Computed values

| crystal | symmetry | functional | result |
|---|---|---|---|
| cesium tetraiodozincate (Cs2ZnI4) | Pnma | r2SCAN+rVV10 | hole effective mass along the b axis 0.39 m₀; hole effective mass along c 5.7 m₀; a-axis hole mass mh,a 6.4 m₀ |
| SrNiSn | C2/m | r2SCAN meta-GGA | mean Bader effective charge QB of Sr 1.35 e; mean Bader effective charge QB of Ni -0.66 e; mean Bader effective charge QB of Sn -0.69 e |
| Ti3Pd4P4 | Pm | r2SCAN meta-GGA | reflectance (λ = 450 nm) 49 %; reflectance (λ = 550 nm) 52 %; reflectance (λ = 633 nm) 53 %; reflectance (λ = 650 nm) 53 % |
| Hf2MnPd | P4/mmm | r2SCAN meta-GGA | reflectance (λ = 450 nm) 52 %; reflectance (λ = 550 nm) 50 %; reflectance (λ = 633 nm) 50 %; reflectance (λ = 650 nm) 50 % |
| Ba3Ir2Si4 | C2/m | r2SCAN meta-GGA | volume-normalised absorption cross-section of a small spherical particle in water over 400–700 nm 20 μm²/μm³; volume-normalised absorption cross-section of a small spherical particle in water over 700–1350 nm 8.1 μm²/μm³ |
| Ni5GeB2 | I4/mcm | r2SCAN meta-GGA | nearest-neighbour B–B distance 1.90 Å; closest Ni–B contact distance 2.10 Å; closest Ni–Ge contact distance 2.38 Å |
| Ga3Sn5 | Cmmm | r2SCAN meta-GGA | Re εr at 633 nm wavelength -39; absorptive part ε2 of the complex permittivity for 633 nm light 31 |
| Cu4GaGe | Imma | r2SCAN meta-GGA | closest Cu–Ge contact distance 2.45 Å; closest Cu–Ga contact distance 2.52 Å; nearest-neighbour Cu–Cu distance 2.54 Å |
| SrZrTeO6 | P-31c | r2SCAN meta-GGA | conduction-band effective mass parallel to the ab plane 0.61 m₀; electron mass parallel to the c-axis 3.8 m₀ |
| Hf3Pd2CuZn3 | P-62m | r2SCAN meta-GGA | color coordinate L* 80; CIELAB red-green coordinate a* -3; yellowness (b*) 4; chroma (C*ab) 5 |
| LaScTe3 | Pnma | r2SCAN+rVV10 | 11 component of the elastic stiffness tensor in Voigt notation 104 GPa; 12 component of the elastic stiffness tensor in Voigt notation 36.0 GPa; 13 component of the elastic stiffness tensor in Voigt notation 39.2 GPa; 22 component of the elastic stiffness tensor in Voigt notation 85.8 GPa; 23 component of the elastic stiffness tensor in Voigt notation 30.5 GPa; 33 component of the elastic stiffness tensor in Voigt notation 64.9 GPa |
| Bi6Ti3WO18 | P1 | r2SCAN meta-GGA | 11 component of the elastic stiffness tensor in Voigt notation 183 GPa; 12 component of the elastic stiffness tensor in Voigt notation 10.8 GPa; 13 component of the elastic stiffness tensor in Voigt notation 57.3 GPa; 22 component of the elastic stiffness tensor in Voigt notation 152 GPa; 23 component of the elastic stiffness tensor in Voigt notation 41.3 GPa; 33 component of the elastic stiffness tensor in Voigt notation 104 GPa |
| RbNa2PuI6 | R3 | r2SCAN+rVV10 | Pu magnetic moment 4.93 μB |
| NiCoV4O12 | P1 | HSE06 hybrid DFT | calculated Eg 3.2 eV |
| Tl3PaBr7 | Cm | r2SCAN+rVV10 | density-of-states mass of conduction electrons 14 m₀; effective conduction band density of states (300 K) 1.3e+21 per cm³; separation between the lowest conduction band and the next one of the same spin 0.00 eV; opposite-spin CB edge relative to the overall CB minimum 0.51 eV; density of states effective mass of holes 17 m₀; effective density of states in the valence band at 300 K 1.7e+21 per cm³ |
| BaIrAl3 | Pm-3m | r2SCAN meta-GGA | E_f -0.5 eV/atom |
| KAmSiS4 | P21 | r2SCAN+rVV10 | magnitude of the Am spin magnetic moment with spin-orbit coupling 5.68 μB; total spin moment (SOC included) 5.85 μB per formula unit |
| Ta3Mo3B4 | Amm2 | r2SCAN meta-GGA | 44 component of the elastic stiffness tensor in Voigt notation 235 GPa; 55 component of the elastic stiffness tensor in Voigt notation 226 GPa; 66 component of the elastic stiffness tensor in Voigt notation 218 GPa |
| Hf3Rh2CuGaAl2 | Amm2 | r2SCAN meta-GGA | total DOS at the Fermi energy calculated with SOC 0.24 per eV per atom |
| Sr3Rh2Cu | R-3c | r2SCAN meta-GGA | avg. Im ε_inter for λ from 800 to 2500 nm 15 |
| Fe2Rh9Zn | P4/mmm | r2SCAN meta-GGA | product of resistivity and electron mean free path along the least favourable axis 13.4 ×10⁻¹⁶ Ω m² |
| La2Ni3IrSi4 | P4mm | r2SCAN meta-GGA | intraband plasma frequency 4.04 eV; square root of the mean-square Fermi velocity 4.29 ×10⁵ m/s; ρ0 × λ 13.6 ×10⁻¹⁶ Ω m²; ħω_p,min 2.30 eV; max. plasma freq. 4.67 eV; ρλ product along the best axis 10.1 ×10⁻¹⁶ Ω m² |
| Ta5Nb4In2 | C2/m | r2SCAN meta-GGA | total DOS at the Fermi energy calculated with SOC 0.96 per eV per atom |
| C10H22Cl2N2O4 | P-1 | r2SCAN+rVV10 | density-of-states mass of conduction electrons 3.3 m₀; effective conduction band density of states (300 K) 1.5e+20 per cm³; gap to the next-higher conduction band 0.09 eV; hole effective mass 8.8 m₀; density of states effective mass of holes 10 m₀; effective density of states in the valence band at 300 K 8.4e+20 per cm³ |